non-crystalline In-Ga oxide of metal composition In:Ga = 1:2, O atom (bonded to 1 In and 2 Ga; 3.20 Å from the defect) at an O vacancy (charge 0; the missing O was bonded to 3 Ga; nearest metals Ga at 1.6 Å, Ga at 1.7 Å, Ga at 2.3 Å, Ga at 2.9 Å and Ga at 3.1 Å) / r2SCAN (remark: not checked against measurements; a learned potential made the glass; with the core hole its sign may differ) / O 1s binding energy shift in the initial-state approximation, relative to the O mean in the pristine film -0.04 eV / O 1s BE shift (initial state only, same atom, defective minus pristine) -0.19 eV